Calculated properties

monoclinic Ca2K3O6Pu [C2/m] | r2SCAN | magnetization M 0.0 Bohr magnetons per atom
monoclinic Na3Pu2S6Sn [C2/m] | HSE06 | calculated band gap in one spin channel 3.36 eV
monoclinic Au2CaSb2 [P2_1/m] | r2SCAN+rVV10 | reflectance at 450 nm 53 % | reflectance at 550 nm 52 % | reflectance at 633 nm 53 % | reflectance at 650 nm 53 %
rhombohedral GaLuSe2 [R-3m] | r2SCAN+rVV10 | shortest Lu–Se distance 2.81 Å | shortest Ga–Se distance 3.06 Å
Ag8AlSn2 [P-1] | r2SCAN | calculated energy band gap 0.0 eV
triclinic C14H15IO4S [P-1] | r2SCAN+rVV10 | Bader volume averaged over C sites 9.5 Å^3 | Bader volume averaged over H sites 6.4 Å^3 | Bader volume averaged over O sites 16.6 Å^3 | Bader volume averaged over S sites 16.1 Å^3 | Bader volume averaged over I sites 45.0 Å^3
BaSrAuO3 [C2/m] | HSE06 | calculated energy band gap 0.8 eV
Sr2Mg3In4Al [P-4m2] | r2SCAN | interband imaginary permittivity ε″ at 3 eV 14 | interband imaginary permittivity ε″ at 5 eV 2.9
ScMg3Zr3 [P63/m] | r2SCAN | Re(ε) at 633 nm -0.47 | imaginary permittivity ε″ at 633 nm 26
orthorhombic Ga5Ru2Sr [Immm] | r2SCAN | spectral extent of optical hyperbolicity 0.00 eV | average interband dielectric loss factor ε″ over the 800–2500 nm band 37
trigonal O6RhTeY [P-31c] | r2SCAN | valence-band hole effective mass within the ab plane 5.8 mₑ | effective mass of holes in the c direction 13 mₑ
orthorhombic CMn2 [Pnnm] | r2SCAN+SOC | magnetocrystalline anisotropy K 0.22 MJ/m³ | magnetic anisotropy energy (MAE) 0.022 meV per magnetic atom | μ₀H_a 0.29 T | dimensionless magnetic hardness (κ) 0.27 | BH_max limit 383 kJ/m³ | magnetization due to electron spin 1.95 T
KSnVCl6 [P312] | r2SCAN+U+rVV10 | calculated energy band gap 0.6 eV
monoclinic C6H13CdNO9 [P2_1] | r2SCAN+rVV10 | hydrostatic pressure coefficient of the energy gap 89.7 meV/GPa | calculated derivative of the band gap with respect to ln V -2.52 eV | calculated slope of the minimum direct gap vs. ln(V/V0) -2.53 eV | bulk modulus −V(∂P/∂V) 28.1 GPa
cubic AgInRhSc [F-43m] | r2SCAN | scandium 3d occupation number per atom 1.8 | band center ε_3d − EF of occupied Sc states -2.29 eV | rhodium 4d occupation number per atom 8.5 | band center ε_4d − EF of occupied Rh states -2.19 eV | silver 4d occupation number per atom 9.7 | band center ε_4d − EF of occupied Ag states -5.63 eV
tetragonal Fe7Mn [I4/mmm] | r2SCAN | plasma frequency ωp 5.13 eV | rms Fermi velocity ⟨v_F²⟩^(1/2) 4.33 ×10⁵ m/s | ρ·λ 10.6 ×10⁻¹⁶ Ω m² | lowest plasma frequency ωp 5.12 eV | maximum plasma energy ħω_p 5.15 eV | ρλ product along the best axis 9.88 ×10⁻¹⁶ Ω m²